{"compound": "ZnMoN2", "space_group": "P63mc", "method": "mBJ", "calculated mBJ band gap indirectness (E_dir − E_g) [eV]": 1.21}
{"compound": "Ni5GeAs", "space_group": "P4/mmm", "method": "r2SCAN", "volume [A^3/atom]": 11.9}
{"compound": "Ba3Y2Cu2PtO10", "space_group": "C2/m", "method": "HSE06", "ΔH_f [eV atom⁻¹]": -2.26}
{"compound": "(013) TiPt2 surface", "space_group": "Immm", "method": "r2SCAN", "surface energy per unit area [J m⁻²]": 1.98}
{"compound": "ThCN", "space_group": "C2/m", "method": "r2SCAN", "K_0 [GPa]": 106}
{"compound": "(110) NbNi15Sb4 surface", "space_group": "P4/mmm", "method": "r2SCAN", "surface energy per unit area [J m⁻²]": 1.72}
{"compound": "Lu2FeAl3", "space_group": "R-3m", "system": "(20-25) surface", "method": "r2SCAN", "vacuum work function [eV]": 3.51}
{"compound": "Mg2Sn2As3P", "space_group": "C2", "method": "HSE06", "calculated energy gap [eV]": 1.49}
{"compound": "beta-NaFeO2-type LiInS2", "observed": "band gap = 3.57 eV (298 K)", "method": "HSE06", "calculated smallest direct gap [eV]": 3.32}
{"compound": "CuAl2Cr3S8", "space_group": "R3m", "method": "HSE06", "calculated smallest direct gap [eV]": 2.14}
{"compound": "AgCr3O8", "space_group": "C2/m", "method": "r²SCAN+U", "magnetic moment [μB per atom]": 0.00}
{"compound": "Ti5Mn4In", "space_group": "P4/mmm", "method": "r2SCAN", "remark": "the magnetic order is undecided", "maximum local magnetic moment [μB]": 2.43, "saturation magnetisation μ_0M_s [T]": 0.167, "Fermi-level spin polarization magnitude [%]": 52}
{"compound": "Zn2OSe", "space_group": "I-42d", "method": "r2SCAN", "relative total energy ΔE in the α-NaFeO2 structure [meV per atom]": 386}
{"compound": "Mg6SiO8", "space_group": "Fm-3m", "method": "derived from r²SCAN and from diffusion Monte Carlo on cohesion (with LDA's fixed nodes)", "cohesive energy per unit volume from diffusion Monte Carlo [eV/Å³]": 0.565}
{"compound": "Ti8C3N2", "space_group": "R-3m", "system": "double counting: fixed, bands: r2scan, kelvin: 600", "method": "r²SCAN+DMFT at 600 K with a fixed double counting, paramagnetic", "E_g (DMFT, paramagnetic) [eV]": 0.0, "DMFT mass enhancement 1/Z": 1.13, "Sommerfeld coefficient γ per formula unit from DMFT [mJ/(mol K²)]": 15.6, "largest dynamically screened local magnetic moment along a single axis in the paramagnetic phase (DMFT) [μB]": 0.10, "largest single-axis instantaneous local moment from dynamical mean-field theory [μB]": 1.55}
{"compound": "BiMo2O7(O3)", "space_group": "P2_1/m", "method": "r²SCAN+rVV10", "ΔH_f [eV atom⁻¹]": -1.48}